outward N diffusion at NiSi(010) (Ni/Si termination), axes b < a < c, the most weakly bound atom of an adsorbed layer of 5.2 N atoms/nm² (3 per cell), with the others left on the surface, from its most stable site up to 2.15 Å deep to that on the surface by RPBE on rescaled rev-vdW-DF2 geometries (remark: not checked against measurements) -> overall classical barrier height (ZPE excluded) 0.17 eV
F_i in amorphous In₂O₃, mean over sites by HISS + transition-state theory with r²SCAN prefactors (remark: a learned potential made the glass; not checked against measurements; a lower hop is often missed; one hop doesn't show how mobile it is) -> log10(rate/s⁻¹) of the lowest-barrier F hop to a new site, q = -1, T = 100 °C -1.5, log10(rate/s⁻¹) of the lowest-barrier F hop to a new site, q = -1, T = 250 °C 2.6, log10(rate/s⁻¹) of the lowest-barrier F hop to a new site, q = -1, T = 400 °C 4.8
nitrogen substituting for oxygen together with added hydrogen near the amorphous Al₂O₃/amorphous InGaZn₄O₇ interface, 2.2 Å into the amorphous InGaZn4O7 from interface 1 by HISS (remark: one site in one model; shallow levels aren't counted; the passivant doesn't stay bonded at the defect; includes a wider rearrangement of the stack; a more oxidized form may be more stable; its depth differs with its charge) -> preferred charge state for a Fermi level at the valence band top of amorphous InGaZn₄O₇ 6 e, charge state of lowest formation energy at the conduction band minimum of amorphous InGaZn₄O₇ 0.00 e
Rh (space group Fm-3m), randomly placed Mo atoms on Rh sites, 2.9 per 100 lattice sites, atoms at rest, averaged over directions by r²SCAN + Kubo-Greenwood on PBEsol geometries -> residual resistivity ρ_0 6.3 μΩ·cm, residual electrical resistivity normalized by defect concentration 2.2 μΩ cm per % of sites
decomposition of adsorbed SiH₃CH₂CHCH₂ to adsorbed CH₂CHCH₂ and adsorbed SiH₃ on Co/Si-terminated CoSi₂(110) by harmonic transition-state theory on rev-vdW-DF2 (remark: this method missed its lab check on barriers; the path may rise further; it probably has a faster way to split; only an estimate, as no saddle converged) -> log10 of the forward rate constant in s⁻¹ at 200 °C 1.9, log10 of the forward rate constant in s⁻¹ at 300 °C 3.7, log10 of the forward rate constant in s⁻¹ at 400 °C 4.9, lg(k_rev/s⁻¹) at 300 °C, site-normalised, unit coverages -0.6, log₁₀ of the surface reaction probability per collision from the gas phase at 300 °C -3.0
reactant complex of the gas-phase oxidative addition Pt(acac)2 + N2H4 → Pt(acac)2(NH2)2, singlet; acac: acetylacetonate by PBE0-D3(BJ)//ωB97X-D3(BJ) (remark: not checked against measurements) -> ΔH(298 K) relative to separated reactants -25.6 kJ mol⁻¹
clean Si(100)-p(2×2) (buckled dimers) + 6.8 HBr/nm², recoil ejection of H from the surface, kick along the outward normal to the H atom, which has 1 H-Si bond to the surface and lies 1.61 Å below the highest atom, 1.18 nm² cell at 0 K, one trajectory after a recoil of 4.032 eV by r²SCAN molecular dynamics -> perpendicular kinetic energy E_⊥ of H at 31.17 fs 0.22 eV
gas-phase conversion of WCl₅ to W(PH₂)Cl₄ via protonolysis by PH₃ with release of HCl by CCSD(T)//ωB97X-D3(BJ) (remark: the same calculation in ωB97M-V missed its lab check on activation energies; strong spin-orbit coupling is left out; its basis overbinds saddles with such heavy atoms, so the barrier is probably too low) -> activation enthalpy at 298 K relative to the separated reactants on the doublet surface 66.5 kJ mol⁻¹
aqueous Ga(OH)F(H₂O)-OGa(OH)₂(H₂O) + HF₂⁻ reaction (Ga–O cleavage, Ga₂O₃ cluster model), 3 further explicit waters, etchant at 1 mol/L, a path on which the metal first binds the new group by LC-ωPBE-D3(BJ)/SMD//B3LYP-D4 (remark: this method missed its lab check; includes the metal's uptake of water; the metal may hold too few waters; forms with a further bridge, which can be much lower, were left out) -> G_rel of the product complex (25 °C, reference: infinitely separated reactants) -29.2 kJ mol⁻¹
hexagonal NTa (space group P-6m2, no. 187), cleavage along a (10-10) plane doped with Cr at Ta sites, WC-type structure, 2.95 Cr per nm² or 1 per 4 primitive cells of the plane, neutral cell, cut between atomic planes 1.70 Å apart, with N outermost on one side and Ta on the other, with Cr on the relaxed surface after cleaving, on the side cut with Ta outermost by DFT (r2SCAN) (remark: r2SCAN probably overstates the clean faces' magnetism) -> q_Bader(Cr) 1.19 e, minimum Cr-N distance 2.072 angstrom, height h_Cr above the highest host surface atom -0.29 angstrom, μ(Cr) 2.58 μB
diffusion of the pair of substitutional Si and a vacancy on Cu sites along the Σ5 (310)[001] symmetric tilt grain boundary in θ-CuAl2 by DFT (r2SCAN) (remark: not checked against measurements; the defect's lowest form includes an antisite, and might come apart; a path might leave an antisite behind; a lower path may exist) -> migration barrier E_m, [001] direction 1.33 eV, migration barrier E_m, [1-30] direction 2.47 eV, lowest activation energy for migration along the boundary minus that in the bulk 0.27 eV, migration barrier in the easiest direction minus the bulk's, plus the segregation energy -0.22 eV
the reaction SiH2CH3* → CH3* + SiH2* on Si/Ti-terminated Ti5Si3(0001) by optB88-vdW//rev-vdW-DF2 (remark: the same calculation in rev-vdW-DF2 missed its lab check; the program warned about an electronic state) -> activation energy from the adsorbed reactant 1.46 eV
A-La₂O₃, substitutional Sn on the La site, charge 0, spin 1/2, about C3v symmetry, nucleus: Sn with 4 O at 2.09 to 2.10 Å, part of the defect and with the most spin by hybrid DFT (HSE06) (remark: this charge is never the stable one; the isotropic part lacks core polarization) -> A(¹¹⁹Sn) principal value (smallest in magnitude) -13233 MHz, A(¹¹⁹Sn) principal value (middle in magnitude) -13233 MHz, largest-magnitude ¹¹⁹Sn A-tensor principal component -13881 MHz
α-cristobalite SiO2(101) with 4.9 single silanols per nm², band of the rock of CH3 bonded to Si (the highest in wavenumber of 3 such; 3 modes per cell) at the reacting site before the step O-SiMe3* + ZrCl4 → O-ZrCl3* + SiMe3Cl (earlier: SiMe3(NMe2) binds at O-H and loses NMe2 as HNMe2), 1.6 nm² cell by r²SCAN+rVV10 -> share of the assigned vibration in the band 68 %
the gas-phase protolysis Pt(CH3O)2F4 + CH3OH → Pt(CH3O)3F3 + HF by ωB97M-V//ωB97X-D3(BJ) -> Eckart tunneling correction factor for the highest transition state at 100 °C 1, Eckart tunneling correction factor for the highest transition state at 200 °C 1, Eckart tunneling correction factor for the highest transition state at 300 °C 1, Eckart tunneling correction factor for the highest transition state at 400 °C 1
gaseous InMe2(GeH3), name: (germyl)dimethylindium by binary-encounter-Bethe (BEB) theory on G0W0 levels//ωB97X-D3(BJ) (remark: not checked against measurements) -> electron-impact TICS at 70 eV 16.3 Å², electron-impact TICS at 100 eV 15.5 Å², electron-impact TICS at 200 eV 12.0 Å², electron-impact TICS at 500 eV 7.04 Å², electron-impact TICS at 1000 eV 4.27 Å²
oxygen vacancy with added fluorine near the interface between Si₄O₅N₂ and (001) silicon, 4.7 Å into the amorphous Si4O5N2 from interface 1 by TASK (remark: one site in one model; its depth differs with its charge; the same calculation in HSE06 missed its lab check) -> defect level (+1/0) above E_V of silicon 0.23 eV
cubic BN (space group F-43m, no. 216), complex formed by H in an interstitial position and a B vacancy defect, charge 0, spin 1, about C3v symmetry by r²SCAN on HSE06 geometries (remark: such values missed their lab check; not corrected for spin contamination) -> spin-spin contribution to the zero-field splitting D 3724 MHz, unsigned ZFS E value (electron spin dipolar term only) 0.00 MHz
amorphous In-Ga oxide (In:Ga = 2:1), O atom (bonded to 3 In and 1 Ga at 1.90 to 2.47 Å), defect-free, quenched sample 4 by r²SCAN with semicore states (remark: such values missed their lab check; a learned potential made the glass) -> nuclear quadrupole coupling constant C_Q of ¹⁷O 2.60 MHz
Ba- and W-codoped o-ZrO₂ (Pca2₁), Ba at 3.12% and W at 3.12% of the cation sublattice, stress-free, one quasi-random Zr30BaWO64 cell, uniform polarization reversal with oxygen crossing the cation planes, through Pbcm by HSE06 on r²SCAN+rVV10 geometries (remark: not checked against measurements) -> ferroelectric switching energy barrier 149.4 meV per formula unit
formation of AlCl₂* and Cl* from AlCl₃* on the Al/Rh-terminated RhAl(110) slab with Al preadsorbed at an areal density of 15.8 nm⁻², 1.01 nm² cell by optB88-vdW//rev-vdW-DF2 (remark: the same calculation in rev-vdW-DF2 missed its lab check on clean surfaces' barriers; the surface itself rearranges) -> activation energy from the adsorbed reactant 0.17 eV, transition-state level on the energy profile, with the gas-phase reactant as zero -1.94 eV
baddeleyite-type HfO₂, complex formed by Li in an interstitial position and substitutional Al on the Hf site, charge +1, spin 1/2, about C1 symmetry, nucleus: Hf with 7 O at 2.06 to 2.21 Å, 3.19 Å from the atom with the most spin by r²SCAN on HSE06 geometries (remark: the isotropic part lacks core polarization) -> ¹⁷⁷Hf Fermi contact hyperfine interaction -8.73 MHz, ¹⁷⁷Hf dipolar HFC A_dip (A∥ = A_iso + 2A_dip) -0.42 MHz
Zn at the Σ13 (431)[-111] symmetric tilt grain boundary in bcc Mo, substituting for Mo, 3.95 solute atoms per nm² by DFT (r2SCAN) -> minimum Zn-Mo distance 2.48 angstrom, min. Zn-Zn interatomic distance, d_min 2.73 angstrom, net atomic charge of the Zn solute from Bader analysis -0.38 e, expansion normal to the boundary relative to the clean boundary -0.10 angstrom
Nb(110) + 1.1 S/nm² (adsorbed on the bare surface), 0.92 nm² cell by r²SCAN+rVV10 -> number of broken back bonds per cell 0
clean ZnS(110) in the B3 (zinc-blende) structure, etch step *SH + *SH → *S + H2S(g) (H2S forming from SH and a neighbouring SH; once the site has reacted with 2 HCl), 1.22 nm² cell by r²SCAN+rVV10 (remark: not checked against measurements; other bonds change too; the initial surface may have a lower form) -> E_rxn to the adsorbed product state 0.53 eV
dissociation of Ti(CH₃)Cl* into TiCl* and CH₃* on the Al-terminated Al₃Ti(110) slab precovered by Al(CH₃) at 5.7 per nm², 1.4 nm² cell by optB88-vdW//rev-vdW-DF2 (remark: this method puts whole depositions too far uphill; the layer rearranges into a lower form than its reference; the layer has a lower arrangement that the search missed; the search may have missed a lower arrangement of the layer) -> Δ_rE for separately adsorbed species -0.15 eV
Ta(CH₃)₃Cl₂* → Ta(CH₃)₃Cl* + Cl* step on Si-terminated TaSi₂(10-12) at a N(CH₃)₂ precoverage of 3.9 nm⁻², 1.53 nm² cell by RPBE//rev-vdW-DF2 -> transition-state level on the energy profile, with the gas-phase reactant as zero 2.56 eV
O vacancy decorated with 2 H atoms in the interfacial region of Al₂O₃ on Al₀.₂₅Ga₀.₇₅N(0001), 0.8 Å into the amorphous Al2O3 from interface 1, the Ga face, (0001), of Al0.25Ga0.75N against Al2O3 by HISS (remark: one site in one model; a nearby site is lower; a lower state of another sort isn't counted; a lower structure may be missing; not checked against measurements) -> defect passivation energy with a reservoir of H₂ molecules and a mid-gap Fermi level in Al₀.₂₅Ga₀.₇₅N (negative for an exothermic reaction) -0.31 eV
monoclinic Ga₂O₃, complex formed by a Ga interstitial and substitutional Ca on the Ga site, charge +2, on the Ga site with 4 O at 1.84 to 1.87 Å and the Ga site with 6 O at 1.94 to 2.07 Å, atom: O with 4 Ga at 1.88 to 2.22 Å and 1 Ca at 2.59 Å, 1.8 Å from the defect by PBEsol ΔSCF on r²SCAN geometries (remark: such values missed their lab check) -> O 1s BE shift referenced to the same crystallographic site in the pristine host 1.21 eV, O 1s core-level binding energy shift relative to the average over O sites in the perfect crystal 1.32 eV
1L MoS₂ + 1.4 F nm⁻², recoil ejection of SF2 from the surface, kick along the outward normal to the group SF2 as a whole, which has 3 S-Mo bonds to the surface and whose S lies 1.35 Å below the highest atom, 1.40 nm² cell at 0 K by DFT (r2SCAN) (remark: not checked against measurements) -> unrelaxed binding energy of SF₂ (cost of removal as a neutral unit, all atoms fixed) 2.83 eV
a free-standing (101) film of 6 cation layers cut from tetragonal (P42/nmc) ZrO2, indexed on a 3.6 × 3.6 × 5.2 Å cell, bare, doped with 2 In for Zr and 1 O vacancy per 45 Å² cell, dopants in the outermost cation layer by r²SCAN+rVV10 (remark: not checked against measurements) -> mean effective coordination number (ECoN) of In 4.95, average bond length around indium 2.168 angstrom, average q_Bader(In) 1.94 e, shortest In–In distance 3.52 angstrom, separation of the closest In–V_O pair 2.26 angstrom, average change in bond vectors far from the dopants 0.01 angstrom
amorphous In-Ga-Zn oxide (In:Ga:Zn = 5:1:6), Zn atom (with a share of the trapped electrons; neighbours O at 2.00, 2.24 and 2.26 Å; H at 1.67 Å; nearest metal Zn at 2.46 Å; 1.67 Å from the defect) at an O vacancy with one H 2.7 Å away (charge -1; as H on metal; the missing O was bonded to 1 In and 3 Zn; the metals nearest to the vacant site are Zn at 1.6 Å, Zn at 1.8 Å, In at 2.0 Å, Zn at 2.2 Å and Zn at 3.1 Å) by r²SCAN ΔSCF (remark: not checked against measurements; a learned potential made the glass; it may ionize in a larger cell; metals trap two of the electrons, and in HSE06 such forms are almost never as stable as charge +1; without the cell's charged background, about 0.2 eV higher per unit of positive charge) -> ΔE_B(Zn 2p) with respect to the pristine-film Zn average -0.33 eV